Task: estimate the scalar-relativistic r²SCAN result for a free pair of neutral chromium and rubidium atoms (lowest electronic state found).
Answer: energy separation of the two lowest-lying electronic configurations found at an internuclear distance of 0.3 Å 0.36 eV, energy separation of the two lowest-lying electronic configurations found at an internuclear distance of 0.35 Å 0.06 eV, energy separation of the two lowest-lying electronic configurations found at an internuclear distance of 0.4 Å 0.07 eV, energy separation of the two lowest-lying electronic configurations found at an internuclear distance of 0.45 Å 0.65 eV, energy separation of the two lowest-lying electronic configurations found at an internuclear distance of 0.5 Å 0.33 eV and energy separation of the two lowest-lying electronic configurations found at an internuclear distance of 0.6 Å 0.76 eV

Task: estimate the scalar-relativistic r²SCAN result for a free pair of neutral aluminum and calcium atoms (lowest electronic state found).
Answer: energy separation of the two lowest-lying electronic configurations found at an internuclear distance of 0.15 Å 0.59 eV, energy separation of the two lowest-lying electronic configurations found at an internuclear distance of 0.2 Å 0.52 eV, energy separation of the two lowest-lying electronic configurations found at an internuclear distance of 0.25 Å 0.37 eV, energy separation of the two lowest-lying electronic configurations found at an internuclear distance of 0.3 Å 0.14 eV, energy separation of the two lowest-lying electronic configurations found at an internuclear distance of 0.35 Å 0.37 eV and energy separation of the two lowest-lying electronic configurations found at an internuclear distance of 0.45 Å 0.40 eV

Task: estimate the scalar-relativistic r²SCAN result for a free pair of neutral yttrium and ruthenium atoms (lowest electronic state found).
Answer: energy separation of the two lowest-lying electronic configurations found at an internuclear distance of 1.8 Å 1 eV and energy separation of the two lowest-lying electronic configurations found at an internuclear distance of 2 Å 0.16 eV

Q: What does scalar-relativistic r²SCAN give for a free pair of neutral beryllium and iridium atoms (lowest electronic state found)?
A: The energy separation of the two lowest-lying electronic configurations found at an internuclear distance of 0.15 Å is 0.55 eV, the energy separation of the two lowest-lying electronic configurations found at an internuclear distance of 0.2 Å is 0.66 eV, the energy separation of the two lowest-lying electronic configurations found at an internuclear distance of 0.25 Å is 0.75 eV, the energy separation of the two lowest-lying electronic configurations found at an internuclear distance of 0.3 Å is 0.93 eV and the energy separation of the two lowest-lying electronic configurations found at an internuclear distance of 1.2 Å is 0.18 eV.

Task: estimate the scalar-relativistic r²SCAN result for a free pair of neutral oxygen and chromium atoms (lowest electronic state found).
Answer: energy separation of the two lowest-lying electronic configurations found at an internuclear distance of 0.9 Å 0.87 eV, energy separation of the two lowest-lying electronic configurations found at an internuclear distance of 1 Å 0.03 eV, energy separation of the two lowest-lying electronic configurations found at an internuclear distance of 1.1 Å 0.11 eV, energy separation of the two lowest-lying electronic configurations found at an internuclear distance of 1.2 Å 0.15 eV, energy separation of the two lowest-lying electronic configurations found at an internuclear distance of 1.3 Å 0.51 eV and energy separation of the two lowest-lying electronic configurations found at an internuclear distance of 1.4 Å 0.82 eV

Q: What does scalar-relativistic r²SCAN give for an isolated pair of neutral H and Ti atoms (lowest electronic state found)?
A: The energy separation of the two lowest-lying electronic configurations found at an internuclear distance of 0.3 Å is 0.49 eV, the energy separation of the two lowest-lying electronic configurations found at an internuclear distance of 0.35 Å is 0.59 eV, the energy separation of the two lowest-lying electronic configurations found at an internuclear distance of 0.4 Å is 0.56 eV, the energy separation of the two lowest-lying electronic configurations found at an internuclear distance of 0.45 Å is 0.49 eV, the energy separation of the two lowest-lying electronic configurations found at an internuclear distance of 0.5 Å is 0.39 eV and the energy separation of the two lowest-lying electronic configurations found at an internuclear distance of 0.6 Å is 0.12 eV.

Task: estimate the scalar-relativistic r²SCAN result for a neutral Y atom interacting with a second neutral Y atom in vacuum (lowest electronic state found).
Answer: energy separation of the two lowest-lying electronic configurations found at an internuclear distance of 0.3 Å 0.33 eV, energy separation of the two lowest-lying electronic configurations found at an internuclear distance of 0.45 Å 1 eV, energy separation of the two lowest-lying electronic configurations found at an internuclear distance of 0.5 Å 0.52 eV, energy separation of the two lowest-lying electronic configurations found at an internuclear distance of 0.6 Å 0.63 eV, energy separation of the two lowest-lying electronic configurations found at an internuclear distance of 0.7 Å 0.54 eV and energy separation of the two lowest-lying electronic configurations found at an internuclear distance of 0.8 Å 0.01 eV

Q: What does scalar-relativistic r²SCAN give for a free pair of neutral magnesium and copper atoms (lowest electronic state found)?
A: The energy separation of the two lowest-lying electronic configurations found at an internuclear distance of 0.5 Å is 0.51 eV, the energy separation of the two lowest-lying electronic configurations found at an internuclear distance of 0.8 Å is 0.25 eV, the energy separation of the two lowest-lying electronic configurations found at an internuclear distance of 0.9 Å is 0.46 eV, the energy separation of the two lowest-lying electronic configurations found at an internuclear distance of 1 Å is 0.20 eV, the energy separation of the two lowest-lying electronic configurations found at an internuclear distance of 1.1 Å is 0.11 eV and the energy separation of the two lowest-lying electronic configurations found at an internuclear distance of 1.2 Å is 0.36 eV.

Q: What does scalar-relativistic r²SCAN give for a free pair of neutral rubidium and technetium atoms (lowest electronic state found)?
A: The energy separation of the two lowest-lying electronic configurations found at an internuclear distance of 2.6 Å is 0.32 eV and the energy separation of the two lowest-lying electronic configurations found at an internuclear distance of 2.8 Å is 0.21 eV.

Task: estimate the scalar-relativistic r²SCAN result for a free pair of neutral zinc and ruthenium atoms (lowest electronic state found).
Answer: energy separation of the two lowest-lying electronic configurations found at an internuclear distance of 0.3 Å 0.16 eV, energy separation of the two lowest-lying electronic configurations found at an internuclear distance of 0.4 Å 0.43 eV, energy separation of the two lowest-lying electronic configurations found at an internuclear distance of 0.45 Å 0.25 eV, energy separation of the two lowest-lying electronic configurations found at an internuclear distance of 0.5 Å 0.74 eV, energy separation of the two lowest-lying electronic configurations found at an internuclear distance of 1.4 Å 0.06 eV and energy separation of the two lowest-lying electronic configurations found at an internuclear distance of 1.5 Å 0.71 eV

Task: estimate the scalar-relativistic r²SCAN result for an isolated pair of neutral Cu and As atoms (lowest electronic state found).
Answer: energy separation of the two lowest-lying electronic configurations found at an internuclear distance of 1.1 Å 0.17 eV, energy separation of the two lowest-lying electronic configurations found at an internuclear distance of 1.2 Å 0.39 eV and energy separation of the two lowest-lying electronic configurations found at an internuclear distance of 1.3 Å 0.81 eV

Q: What does scalar-relativistic r²SCAN give for a free pair of neutral cobalt and lutetium atoms (lowest electronic state found)?
A: The energy separation of the two lowest-lying electronic configurations found at an internuclear distance of 0.8 Å is 0.01 eV, the energy separation of the two lowest-lying electronic configurations found at an internuclear distance of 0.9 Å is 0.30 eV, the energy separation of the two lowest-lying electronic configurations found at an internuclear distance of 1 Å is 0.48 eV, the energy separation of the two lowest-lying electronic configurations found at an internuclear distance of 1.1 Å is 0.64 eV, the energy separation of the two lowest-lying electronic configurations found at an internuclear distance of 1.2 Å is 0.72 eV and the energy separation of the two lowest-lying electronic configurations found at an internuclear distance of 1.3 Å is 0.75 eV.

Task: estimate the scalar-relativistic r²SCAN result for a free pair of neutral calcium and mercury atoms (lowest electronic state found).
Answer: energy separation of the two lowest-lying electronic configurations found at an internuclear distance of 1.6 Å 0.18 eV, energy separation of the two lowest-lying electronic configurations found at an internuclear distance of 1.8 Å 0.23 eV, energy separation of the two lowest-lying electronic configurations found at an internuclear distance of 2 Å 0.55 eV, energy separation of the two lowest-lying electronic configurations found at an internuclear distance of 2.2 Å 0.29 eV, energy separation of the two lowest-lying electronic configurations found at an internuclear distance of 2.4 Å 0.02 eV and energy separation of the two lowest-lying electronic configurations found at an internuclear distance of 2.6 Å 0.23 eV

Task: estimate the scalar-relativistic r²SCAN result for a free pair of neutral nickel and yttrium atoms (lowest electronic state found).
Answer: energy separation of the two lowest-lying electronic configurations found at an internuclear distance of 0.4 Å 0.59 eV, energy separation of the two lowest-lying electronic configurations found at an internuclear distance of 0.45 Å 0.69 eV, energy separation of the two lowest-lying electronic configurations found at an internuclear distance of 0.5 Å 0.96 eV, energy separation of the two lowest-lying electronic configurations found at an internuclear distance of 0.6 Å 0.11 eV, energy separation of the two lowest-lying electronic configurations found at an internuclear distance of 0.7 Å 0.37 eV and energy separation of the two lowest-lying electronic configurations found at an internuclear distance of 0.8 Å 0.40 eV

Q: What does scalar-relativistic r²SCAN give for a free pair of neutral calcium and titanium atoms (lowest electronic state found)?
A: The energy separation of the two lowest-lying electronic configurations found at an internuclear distance of 0.3 Å is 0.97 eV, the energy separation of the two lowest-lying electronic configurations found at an internuclear distance of 0.35 Å is 0.13 eV, the energy separation of the two lowest-lying electronic configurations found at an internuclear distance of 0.7 Å is 0.39 eV, the energy separation of the two lowest-lying electronic configurations found at an internuclear distance of 0.8 Å is 0.03 eV, the energy separation of the two lowest-lying electronic configurations found at an internuclear distance of 0.9 Å is 0.09 eV and the energy separation of the two lowest-lying electronic configurations found at an internuclear distance of 1 Å is 0.78 eV.

Task: estimate the scalar-relativistic r²SCAN result for an isolated pair of neutral F and Xe atoms (lowest electronic state found).
Answer: energy separation of the two lowest-lying electronic configurations found at an internuclear distance of 0.3 Å 0.57 eV, energy separation of the two lowest-lying electronic configurations found at an internuclear distance of 0.4 Å 0.01 eV, energy separation of the two lowest-lying electronic configurations found at an internuclear distance of 0.45 Å 0.03 eV and energy separation of the two lowest-lying electronic configurations found at an internuclear distance of 0.5 Å 0.34 eV